Calculated properties

## B2NP (P-4m2), +1.5% biaxial strain parallel to (110)
DFT-r2SCAN results
remark: without LO-TO splitting
ω_max(Γ): 966 cm⁻¹

## CeIr (P63/mmc)
DFT-PBEsol results
remark: without LO-TO splitting
ω_max(Γ): 171 cm⁻¹